DFT results

isolated system of one neutral selenium atom and one neutral iridium atom, lowest-energy state found, classical scattering from the repulsive branch, Ir incident on Se at rest, as a function of laboratory energy by scalar-relativistic r²SCAN (remark: not checked against measurements) => stopping cross section due to elastic nuclear collisions at 343 eV 668 eV Å², stopping cross section due to elastic nuclear collisions at 1030 eV 1330 eV Å², stopping cross section due to elastic nuclear collisions at 3434 eV 2530 eV Å², stopping cross section due to elastic nuclear collisions at 10302 eV 4210 eV Å²
isolated system of one neutral nitrogen atom and one neutral tungsten atom, lowest-energy state found, classical scattering from the repulsive branch, W incident on N at rest, as a function of laboratory energy by scalar-relativistic r²SCAN (remark: not checked against measurements) => stopping cross section due to elastic nuclear collisions at 1412 eV 489 eV Å², stopping cross section due to elastic nuclear collisions at 4237 eV 924 eV Å², stopping cross section due to elastic nuclear collisions at 14125 eV 1590 eV Å², stopping cross section due to elastic nuclear collisions at 42375 eV 2280 eV Å²
isolated system of one neutral chlorine atom and one neutral tungsten atom, lowest-energy state found, classical scattering from the repulsive branch, W incident on Cl at rest, as a function of laboratory energy by scalar-relativistic r²SCAN (remark: not checked against measurements) => stopping cross section due to elastic nuclear collisions at 619 eV 692 eV Å², stopping cross section due to elastic nuclear collisions at 1856 eV 1290 eV Å², stopping cross section due to elastic nuclear collisions at 6186 eV 2290 eV Å², stopping cross section due to elastic nuclear collisions at 18558 eV 3540 eV Å²
isolated system of one neutral silver atom and one neutral iridium atom, lowest-energy state found, classical scattering from the repulsive branch, Ir incident on Ag at rest, as a function of laboratory energy by scalar-relativistic r²SCAN (remark: not checked against measurements) => stopping cross section due to elastic nuclear collisions at 278 eV 678 eV Å², stopping cross section due to elastic nuclear collisions at 835 eV 1340 eV Å², stopping cross section due to elastic nuclear collisions at 2782 eV 2620 eV Å², stopping cross section due to elastic nuclear collisions at 8346 eV 4480 eV Å²
isolated system of one neutral cobalt atom and one neutral technetium atom, lowest-energy state found, classical scattering from the repulsive branch, Co incident on Tc at rest, as a function of laboratory energy by scalar-relativistic r²SCAN (remark: not checked against measurements) => stopping cross section due to elastic nuclear collisions at 160 eV 272 eV Å², stopping cross section due to elastic nuclear collisions at 481 eV 531 eV Å², stopping cross section due to elastic nuclear collisions at 1602 eV 1020 eV Å², stopping cross section due to elastic nuclear collisions at 4806 eV 1650 eV Å²
isolated system of one neutral rubidium atom and one neutral strontium atom, lowest-energy state found, classical scattering from the repulsive branch, Sr incident on Rb at rest, as a function of laboratory energy by scalar-relativistic r²SCAN (remark: not checked against measurements) => stopping cross section due to elastic nuclear collisions at 203 eV 539 eV Å², stopping cross section due to elastic nuclear collisions at 608 eV 944 eV Å², stopping cross section due to elastic nuclear collisions at 2025 eV 1590 eV Å², stopping cross section due to elastic nuclear collisions at 6076 eV 2500 eV Å²
isolated system of one neutral sodium atom and one neutral scandium atom, lowest-energy state found, classical scattering from the repulsive branch, Sc incident on Na at rest, as a function of laboratory energy by scalar-relativistic r²SCAN (remark: not checked against measurements) => stopping cross section due to elastic nuclear collisions at 296 eV 385 eV Å², stopping cross section due to elastic nuclear collisions at 887 eV 593 eV Å², stopping cross section due to elastic nuclear collisions at 2955 eV 912 eV Å², stopping cross section due to elastic nuclear collisions at 8866 eV 1160 eV Å²
isolated system of one neutral potassium atom and one neutral manganese atom, lowest-energy state found, classical scattering from the repulsive branch, Mn incident on K at rest, as a function of laboratory energy by scalar-relativistic r²SCAN (remark: not checked against measurements) => stopping cross section due to elastic nuclear collisions at 241 eV 370 eV Å², stopping cross section due to elastic nuclear collisions at 722 eV 641 eV Å², stopping cross section due to elastic nuclear collisions at 2405 eV 1120 eV Å², stopping cross section due to elastic nuclear collisions at 7215 eV 1590 eV Å²